DFT results

Q: What does r2SCAN0 give for lithium hexafluorophosphate (LiPF$_6$) [Fm$\bar{3}$m]?
A: The magnetic moment per atom is 0.00 μB per atom.

Q: What does r2SCAN+U give for MnTiF8 [C2/m]?
A: The magnetic moment per atom is 0.00 μB per atom.

Task: estimate the GGA-PBE result for Nd$_2$FeOs$_3$B$_4$ (neodymium iron osmium boride) [C2] (remark: 4f moments left out).
Answer: magnetic moment per atom 0.03 μB per atom

Task: estimate the r2SCAN+rVV10 result for La$_3$CO$_2$I$_3$ [P$\bar{1}$].
Answer: magnetic moment per atom 0.00 μB per atom

Task: estimate the r2SCAN+U result for Na$_4$Fe$_3$O$_8$ (sodium iron oxide) [P2$_1$2$_1$2$_1$].
Answer: magnetic moment per atom 0.00 μB per atom

Q: What does optB86b-vdW give for TlAgS (thallium silver sulfide) [Pnma]?
A: The magnetic moment per atom is 0.00 μB per atom.

Q: What does r2SCANh give for Pb2ZrSnO6 [R3]?
A: The magnetic moment per atom is 0.00 μB per atom.

Task: estimate the r2SCAN+rVV10 result for Co(NH$_2$)$_2$ [Ibam].
Answer: magnetic moment per atom 0.00 μB per atom

Q: What does r²SCAN give for the Mg-Ni-Ga compound Mg$_2$Ni$_3$Ga [P6$_3$/mmc]?
A: The magnetic moment per atom is 0.00 μB per atom.

Task: estimate the HSE result for BaSr2F6 [P-3m1].
Answer: magnetic moment per atom 0.00 μB per atom

Task: estimate the r²SCAN result for the Sr-Pt-Au compound SrPt$_3$Au$_2$ [P6/mmm].
Answer: magnetic moment per atom 0.00 μB per atom

Task: estimate the r²SCAN result for TiBeGe (titanium beryllium germanide) [Pnma].
Answer: magnetic moment per atom 0.00 μB per atom

Task: estimate the GGA-PBE result for the Li-Ir-Sn compound LiIrSn$_4$ [I4/mcm].
Answer: magnetic moment per atom 0.00 μB per atom

Q: What does r²SCAN give for Na3GaGeO5 [Pna21]?
A: The magnetic moment per atom is 0.00 μB per atom.

Task: estimate the r²SCAN result for the Ni-Be compound NiBe$_3$ [Fm$\bar{3}$m].
Answer: magnetic moment per atom 0.00 μB per atom

Task: estimate the r2SCAN+rVV10 result for HfZrO2S2 [P4mm].
Answer: magnetic moment per atom 0.00 μB per atom